Computed values

At the transition-state theory on r2SCAN+rVV10 level, the reaction Si-CH3 + CH3OH → Si-OCH3 + CH4 of one molecule with one Si-CH3 bond in hydrogenated amorphous silicon carbide (a-SiC:H, 42 at.% H, Si₄₀C₄₄H₆₀ cell) (at one 1.87 Å bond picked for a low transition state, with the attacked Si bonded to 1 H and 3 C, and the leaving C to 3 H and 1 Si at angles of 107°, 112° and 114° to the bond) (remark: not checked against measurements; the glass is a bond-switching model; may be several orders of magnitude too high; no tunnelling or back reaction) shows a log₁₀ of the elementary-step rate constant in s⁻¹ once the molecule has reached the bond, at 25 °C of -15.2 and a log10 of the reaction rate per bond in s⁻¹ at 25 °C, in equilibrium with the gas at 1 bar of -23.2.
According to RPBE + harmonic transition-state theory on rescaled rev-vdW-DF2 geometries and vibrations, diffusion of F toward the bulk at the Al/Rh-terminated RhAl(110) surface (the most weakly bound atom of an adsorbed layer of 10.6 F atoms/nm² (8 per cell), with the others left on the surface, from its most stable site on the surface to that 2.15 to 4.3 Å deep) (remark: not checked against measurements; the layer reconstructs the surface, and other reconstructions may be lower; metastable, as a structure with another adatom moved lies lower) has a base-10 logarithm of the rate constant in s⁻¹ at 200 °C of -32.9, a base-10 logarithm of the rate constant in s⁻¹ at 300 °C of -25.1 and a base-10 logarithm of the rate constant in s⁻¹ at 400 °C of -19.5.
According to RPBE + harmonic transition-state theory on rescaled rev-vdW-DF2 geometries and vibrations, hydrogen ingress at the (100) face of molybdenum (the most weakly bound atom of an adsorbed layer of 15.1 H atoms/nm² (12 per cell), with the others left on the surface, from its most stable site on the surface to that up to 2.15 Å deep, no tunneling) (remark: not checked against measurements) has a base-10 logarithm of the rate constant in s⁻¹ at 200 °C of 1.0, a base-10 logarithm of the rate constant in s⁻¹ at 300 °C of 3.1 and a base-10 logarithm of the rate constant in s⁻¹ at 400 °C of 4.6.
At the transition-state theory on r2SCAN+rVV10 level, the reaction Al-N + H2 → Al-H + H-N of one molecule with one Al-N bond in vitreous Al₃O₃N (at one 1.85 Å bond picked as typical, with the attacked Al bonded to 2 O and 2 N, and the leaving N to 4 Al at angles of 85°, 107° and 125° to the bond) (remark: not checked against measurements; a learned potential made the glass; other bonds change too; the search is unsure in glasses with a metal; includes the molecule's move from another atom, where it may react more easily; the attacked bond doesn't fully break; no tunnelling or back reaction) shows a log₁₀ of the elementary-step rate constant in s⁻¹ once the molecule has reached the bond, at 400 °C of 5.3 and a log₁₀ of the elementary-step rate constant in s⁻¹ once the molecule has reached the bond, at 900 °C of 8.6.
According to r2SCAN+rVV10 + harmonic transition-state theory on rescaled rev-vdW-DF2 geometries and vibrations, diffusion of C toward the bulk at the Si/Ti-terminated Ti₅Si₃(0001) surface (2.1 C atoms/nm², from its most stable site up to 2.15 Å deep to that 2.15 to 4.3 Å deep) (remark: not checked against measurements; the slab may have a lower magnetic state) has a base-10 logarithm of the rate constant in s⁻¹ at 200 °C of -27.6, a base-10 logarithm of the rate constant in s⁻¹ at 300 °C of -20.5 and a base-10 logarithm of the rate constant in s⁻¹ at 400 °C of -15.5.
According to transition-state theory on r2SCAN+rVV10, the reaction Si-CH3 + HBr → Si-Br + CH4 of one molecule with one Si-CH3 bond in porous carbon-doped oxide (SiCOH) with a methyl-to-silicon ratio of 2:3 (Si₂₇C₁₈O₄₅H₅₄ supercell) (at one 1.84 Å bond picked as typical, with the attacked Si bonded to 3 O and 1 C, and the leaving C to 3 H and 1 Si at angles of 110°, 110° and 112° to the bond) (remark: not checked against measurements; the glass is a bond-switching model; may be several orders of magnitude too high; no tunnelling or back reaction) has a log₁₀ of the elementary-step rate constant in s⁻¹ once the molecule has reached the bond, at 25 °C of -20.8 and a log10 of the reaction rate per bond in s⁻¹ at 25 °C, in equilibrium with the gas at 1 bar of -22.8.
At the transition-state theory on r2SCAN+rVV10 level, the reaction Zn-O + CH3OH → Zn-OCH3 + H-O of one molecule with one Zn-O bond in vitreous Zn₂SiO₄ (at one 2.01 Å bond picked as typical, with the attacked Zn bonded to 4 O, and the leaving O to 1 Si and 3 Zn at angles of 95°, 123° and 135° to the bond) (remark: not checked against measurements; a learned potential made the glass; other bonds change too; the search is unsure in glasses with a metal; includes the molecule's move from another atom, where it may react more easily; no tunnelling or back reaction) shows a log₁₀ of the elementary-step rate constant in s⁻¹ once the molecule has reached the bond, at 400 °C of 0.5 and a log₁₀ of the elementary-step rate constant in s⁻¹ once the molecule has reached the bond, at 900 °C of 5.7.
At the r2SCAN+rVV10 + harmonic transition-state theory on rescaled rev-vdW-DF2 geometries and vibrations level, outward diffusion of N at the stepped Rh(211) surface (1.4 N atoms/nm², from its most stable site 2.15 to 4.3 Å deep to that up to 2.15 Å deep) (remark: the same calculation in rev-vdW-DF2 missed its lab check; the slab may have a lower magnetic state) shows a base-10 logarithm of the rate constant in s⁻¹ at 200 °C of 0.1, a base-10 logarithm of the rate constant in s⁻¹ at 300 °C of 2.3 and a base-10 logarithm of the rate constant in s⁻¹ at 400 °C of 3.9.
According to r2SCAN+rVV10 + harmonic transition-state theory on rescaled rev-vdW-DF2 geometries and vibrations, inward diffusion of B at the Si-terminated hexagonal MoSi2(10-11) surface (1.4 B atoms/nm², from its most stable site on the surface to that up to 2.15 Å deep) (remark: not checked against measurements) has a base-10 logarithm of the rate constant in s⁻¹ at 200 °C of -0.6, a base-10 logarithm of the rate constant in s⁻¹ at 300 °C of 1.8 and a base-10 logarithm of the rate constant in s⁻¹ at 400 °C of 3.5.
At the r2SCAN+rVV10 + harmonic transition-state theory on rescaled rev-vdW-DF2 geometries and vibrations level, out-diffusion of nitrogen at the stepped (10-15) surface of ruthenium (1.0 N atoms/nm², from its most stable site up to 2.15 Å deep to that on the surface) (remark: the same calculation in rev-vdW-DF2 missed its lab check; almost no barrier, so only a formal rate) shows a base-10 logarithm of the rate constant in s⁻¹ at 200 °C of 12.7, a base-10 logarithm of the rate constant in s⁻¹ at 300 °C of 12.8 and a base-10 logarithm of the rate constant in s⁻¹ at 400 °C of 12.8.
According to BEEF-vdW + harmonic transition-state theory on rescaled rev-vdW-DF2 geometries and vibrations, outward N diffusion at NbSi₂(10-12) (Si-terminated) (the most weakly bound atom of an adsorbed layer of 4.9 N atoms/nm² (5 per cell), with the others left on the surface, from its most stable site up to 2.15 Å deep to that on the surface) (remark: not checked against measurements) has a base-10 logarithm of the rate constant in s⁻¹ at 200 °C of 7.7, a base-10 logarithm of the rate constant in s⁻¹ at 300 °C of 8.7 and a base-10 logarithm of the rate constant in s⁻¹ at 400 °C of 9.3.
According to BEEF-vdW + harmonic transition-state theory on rescaled rev-vdW-DF2 geometries and vibrations, oxygen ingress at the (100) face of tungsten (1.2 O atoms/nm², from its most stable site on the surface to that up to 2.15 Å deep) (remark: the same calculation in rev-vdW-DF2 missed its lab check) has a base-10 logarithm of the rate constant in s⁻¹ at 200 °C of -40.7, a base-10 logarithm of the rate constant in s⁻¹ at 300 °C of -31.5 and a base-10 logarithm of the rate constant in s⁻¹ at 400 °C of -24.9.